DD-PBE0 on HSE06 geometries run on rutile germanium(IV) oxide (P4₂/mnm, tetragonal), Ge vacancy defect adjacent to H at an interstitial site (v_Ge–Hᵢ), charge -2, spin 1/2, about Cs symmetry, nucleus: Ge with 6 O at 1.86 to 1.92 Å, 1.92 Å from the atom with the most spin finished: quadrupole coupling eQVzz/h of ⁷³Ge = 14.4 MHz, net spin on the atom (in its Voronoi cell) = -0.008 electrons